Q: What does r2SCAN give for an O vacancy defect near the polar-face SiO2/4H-SiC interface, model no. 3 (amorphous SiO2 on 4H-SiC(000-1) (C face), interface no. 2, 4.4 Å from the interface into the SiO2, site with 2 Si nearest neighbours) (remark: one site in one model; the same calculation in HSE06 missed its lab check)?
A: The effective correlation energy U for defect charge q = +1 is -1.87 eV.